Simulation summary

2H-MoSe₂, Au(Mo) center, with the pure elements as reservoirs | rev-vdW-DF2 with HSE06 band edges (remark: not checked against measurements) | formation energy with Fermi level in mid gap 5.31 eV | most stable charge with Fermi level in mid gap 0.00 e
wurtzite BeO, Sᵢ center, in the lowest form on its migration path | hybrid DFT (HSE06) (remark: a rival form or path lies close; not checked against measurements) | relaxation volume (charge +2, Fermi level at the valence band top) 20.4 Å³ | relaxation volume (charge +2, Fermi level at the conduction band bottom) 36.4 Å³
surface reaction SiCl₄* → SiCl₃* + Cl* on CsCl-type RuSi (110), Ru/Si-terminated, carrying 6.2 Cl per nm² beforehand, 0.97 nm² cell | RPBE//rev-vdW-DF2 (remark: the search may have missed a lower arrangement of the layer; DFT didn't follow the whole path; the reactant is unbound in this method, so this means little) | activation barrier from the adsorbed reactant 2.90 eV
gas-phase dissociative ionization e⁻ + ReO2(NMe2) → ReO2 + NMe2⁺ (rearranged) + 2 e⁻ | B2GP-PLYP-D3(BJ)//ωB97X-D3(BJ) (remark: not checked against measurements) | thermochemical threshold energy at 0 K 10.46 eV
non-crystalline In-Zn oxide of metal composition In:Zn = 5:1, O atom (bonded to 4 In at 2.08 to 2.47 Å), defect-free, quenched sample 6 | HSE06 on r²SCAN geometries (remark: such values missed their lab check; a learned potential made the glass) | quadrupole coupling C_Q of ¹⁷O -3.54 MHz
glassy SnO₂, reaction Sn-O + CH3OH → Sn-OCH3 + H-O of one molecule with one Sn-O bond, at one 1.92 Å bond picked for a low transition state, with the attacked Sn bonded to 6 O, and the leaving O to 2 Sn at an angle of 140° to the bond | transition-state theory on r²SCAN+rVV10 (remark: not checked against measurements; a learned potential made the glass; other bonds change too; includes the molecule's move from another atom, where it may react more easily; rough, as the saddle's unstable mode wasn't resolved; the attacked bond doesn't fully break; no tunnelling or back reaction) | log10 of the prefactor in s⁻¹ (including the zero-point term, 25 °C) 12.6 | log10 of the prefactor in s⁻¹ (including the zero-point term, 400 °C) 12.8 | log10 of the prefactor in s⁻¹ (including the zero-point term, 900 °C) 12.9
CdMg₃Te₄ (P4̄3m), B(Te) center, an ordered alloy | r²SCAN+rVV10 | Bader charge of the B atom (defect charge +4) -0.04 e | Bader charge of the B atom (defect charge +3) -0.05 e | Bader charge of the B atom (defect charge +2) -0.88 e | Bader charge of the B atom (defect charge 0) -1.35 e | Bader charge of the B atom (defect charge -1) -1.63 e | Bader charge of the B atom (defect charge -2) -2.01 e
clean W(110) surface, band of the umbrella of CH3 bonded to N (mixed with the antisymmetric deformation of CH3 bonded to Si and W; 2 modes per cell) at the reacting site after the step SiMe3(NMe2) → SiMe3* + NMe2*, 1.1 nm² cell | r²SCAN+rVV10 (remark: such values missed their lab check in r2SCAN+rVV10; the product may have lower forms) | harmonic wavenumber of the band's lowest mode 1418 cm-1 | harmonic wavenumber of the band's highest mode 1446 cm-1
the reaction ScCp2* → Sc(Cp)* + (Cp)* on Sc/Si-terminated ScSi(010) (axes c < a < b) | harmonic transition-state theory on r²SCAN+rVV10//rev-vdW-DF2 (remark: the same calculation in rev-vdW-DF2 missed its lab check on barriers; DFT didn't follow the whole path) | log10 of the forward rate constant in s⁻¹ (200 °C) 0.7 | log10 of the forward rate constant in s⁻¹ (300 °C) 3.1 | log10 of the forward rate constant in s⁻¹ (400 °C) 4.7 | log10 of the backward rate constant in s⁻¹ (300 °C, per site at unit coverages) 9.4
Sn_6 on ML 1T-PtSe₂, unreacted with the surface | DFT (PBEsol) (remark: the same calculation in r2SCAN+rVV10 missed its lab check) | energy of the heaped or upright form less the flat-lying form -0.91 eV
gas-phase DEA e⁻ + Mo(CO)(NH₃) → [Mo(NH₃)]⁻ (loosely held together) + CO | PBE0-D3(BJ)//ωB97X-D3(BJ) (remark: not checked against measurements) | thermochemical threshold energy at 0 K 1.16 eV
2H-WSe₂ (P6₃/mmc), O(Se)-V(W), 2H polytype, at the measured lattice, charge -1, Cs symmetry, local vibrational mode: the 2nd highest of 4, an asymmetric W-O-W stretch | DFT (r2SCAN) (remark: the ground state's spin is unsure) | share of the mode's kinetic energy (on the defect's O) 0.95 | angle of the motion from the c axis (for the defect's O) 89 degrees
fluorinated rutile TiO2(110), with 5.2 terminal F and 5.2 bridging F per nm², band of the symmetric Ti-F stretch of F bonded to two Ti (mixed with the motion of the slab's own bonds; 6 modes per cell), 1.1 nm² cell | r²SCAN+rVV10 (remark: such values missed their lab check in r2SCAN+rVV10; one of several forms of this termination; less sure, as it couples to atoms that were held) | harmonic wavenumber (intensity-weighted mean) 546 cm-1
amorphous Ga-Zn oxide (Ga:Zn = 1:1), Zn atom (bonded to 4 O; 3.88 Å from the defect) at an O vacancy with one H 3.9 Å away (charge -1; as H on metal; the missing O was bonded to 3 Ga; the metals nearest to the vacant site are Ga at 1.3 Å, Ga at 1.5 Å, Zn at 1.8 Å, Zn at 3.2 Å and Zn at 3.3 Å) | DFT (r2SCAN) (remark: not checked against measurements; a learned potential made the glass; metals trap two of the electrons; without the cell's charged background, about 0.2 eV higher per unit of positive charge; with the core hole its sign may differ) | initial-state Zn 1s binding-energy shift (relative to its element's mean in the defect-free film) -0.01 eV | initial-state Zn 1s binding-energy shift (relative to the same atom without the defect) -0.17 eV
non-crystalline In-Zn oxide of metal composition In:Zn = 1:2, O atom (bonded to 1 In and 3 Zn; 3.54 Å from the defect) at interstitial H (charge -1; as a hydroxyl; nearest metals In at 2.5 Å, In at 2.6 Å, In at 2.8 Å, In at 2.9 Å and In at 3.3 Å) | DFT (r2SCAN) (remark: such values missed their lab check; a learned potential made the glass; metals trap two of the electrons, and in HSE06 such forms are almost never as stable as charge +1; includes a lasting rearrangement of the glass) | quadrupole coupling C_Q of ¹⁷O -2.54 MHz | field-gradient asymmetry η 0.07
amorphous phase of In-Ga-Zn-O with 1:1:2 cation stoichiometry, Zn atom (bonded to 4 O; 3.10 Å from the defect) at an O vacancy with one H 4.8 Å away (charge -1; as H on metal; the missing O was bonded to 1 In and 2 Zn; the metals nearest to the vacant site are In at 1.4 Å, Zn at 2.0 Å, Zn at 2.5 Å, Zn at 3.1 Å and Zn at 3.3 Å) | DFT (r2SCAN) (remark: such values missed their lab check; a learned potential made the glass; metals trap two of the electrons, and in HSE06 such forms are almost never as stable as charge +1) | quadrupole coupling C_Q of ⁶⁷Zn -20.6 MHz | field-gradient asymmetry η 0.33
non-crystalline In-Zn oxide of metal composition In:Zn = 1:3, In atom (neighbours O at 2.11, 2.11, 2.16, 2.20, 2.31 and 2.55 Å; nearest metal Zn at 3.01 Å), defect-free, quenched sample 7 | DFT (r2SCAN) (remark: not checked against measurements; a learned potential made the glass) | initial-state In 1s binding-energy shift (relative to its element's mean in the defect-free film) 0.43 eV
α-cristobalite SiO₂(101) with a single-silanol surface concentration of 4.9 × 10¹⁴ cm⁻², reaction O-BMe2* + NH3 → O-BMe(NH2)* + CH4 (co-reactant's ligand exchange; following O-H* + BMe3 → O-BMe2* + CH4; the grafted B is bonded to one O of the surface), 1.63 nm² cell | rev-vdW-DF2//r²SCAN+rVV10 (remark: r2SCAN+rVV10 missed its lab check on barriers) | activation barrier (from the adsorbed state) 1.48 eV | transition-state energy (relative to the separated reactants) 0.51 eV | reverse barrier (from the adsorbed products) 1.93 eV
capacitor at V = 0 (film: wurtzite Al₀.₇₅Y₀.₂₅N (0001), both electrodes: ZrN (111) with Zr termination), 8 cation planes thick, ordered alloy with zigzag chains of the rarer cation, rock-salt ZrN strained to fit the film, abrupt single-domain model | RPBE on r²SCAN+rVV10 geometries (remark: the same calculation in HSE06 missed its lab check; carriers spilled into the film in r2SCAN+rVV10, so barriers and fields reflect a pinned band edge, not the interface) | electron barrier (interface that the polarization points away from) -0.52 eV | electron barrier (interface that the polarization points toward) 1.08 eV | hole barrier (interface that the polarization points away from) 3.36 eV | hole barrier (interface that the polarization points toward) 1.76 eV
elementary step cyclo[CH(SiI)CHCHCHCH]* → cyclo[CH(Si)CHCHCHCH]* + I* on Si-terminated C49 TiSi₂(021), axes a < c < b | harmonic transition-state theory on RPBE//rev-vdW-DF2 (remark: the barrier may be too low, as DFT didn't follow the whole path) | log10 of the forward rate constant in s⁻¹ (200 °C) 6.9 | log10 of the forward rate constant in s⁻¹ (300 °C) 7.9 | log10 of the forward rate constant in s⁻¹ (400 °C) 8.6 | log10 of the backward rate constant in s⁻¹ (300 °C, per site at unit coverages) 1.3
cubic Y₂O₃, Zr(Y)-V(Y), charge -1, spin 1/2, on the Y site with 6 O at a mean 2.28 Å and the Y site with 6 O at a mean 2.28 Å, about C1 symmetry, nucleus: Y with 6 O at 2.23 to 2.32 Å, 2.3 Å from the atom with the most spin | hybrid DFT (HSE06) (remark: this charge is never the stable one; the isotropic part lacks core polarization) | principal ⁸⁹Y hyperfine value (smallest in size) 5.69 MHz | principal ⁸⁹Y hyperfine value (middle in size) 6.80 MHz | principal ⁸⁹Y hyperfine value (largest in size) 7.11 MHz
AlN(10-10), with one NH2 on each top Al and one H on each top N, reaction N-AlMeCl* + NH2 → N-AlMe(NH2)* + Cl (ligand's substitution by a radical; following N-H* + AlMe2Cl → N-AlMeCl* + CH4; the grafted Al is bonded to one N and one NH2 of the surface), 0.93 nm² cell | rev-vdW-DF2//r²SCAN+rVV10 (remark: not checked against measurements) | reaction energy (from the separated reactants to the separated products) 0.70 eV | reaction energy (from the separated reactants to the adsorbed products, before desorption) -0.79 eV | desorption energy of the gaseous product 1.50 eV
C interstitial near the interface of SiO₂ on the (0001) and (000-1) faces of 4H-SiC, model 3, 0.9 Å into the amorphous SiO2 from interface 1, the Si face, (0001), of 4H-SiC against SiO2, bonded to 1 C + 1 H at charge +2, bonded to 1 C + 1 H + 1 Si at charge -2 | TASK (remark: one site in one model; shallow levels aren't counted; the defect moves or rebonds away from this site) | stable charge with the Fermi level at the VBM of 4H-SiC 2 e | stable charge with the Fermi level at the CBM of 4H-SiC 0.00 e
CoCl₂(101̄4) with one added CoCl₂ unit, reaction Co(CH3CN)2* + 2 Cl* → CoCl2(CH3CN)2(g) at the added Co atom (originally bonded to 4 Cl), 1.49 nm² cell | HSE06-D3(BJ)//r²SCAN+rVV10 (remark: not checked against measurements) | desorption energy of the etch product 1.97 eV